{"compound": "RhP", "space_group": "Pnma", "method": "r²SCAN", "permittivity at 633 nm (ε1)": 12, "permittivity at 633 nm (ε2)": 13}
{"compound": "AgAu6Zn2", "space_group": "P-62m", "method": "r²SCAN", "permittivity at 633 nm (ε1)": -13, "permittivity at 633 nm (ε2)": 8.7}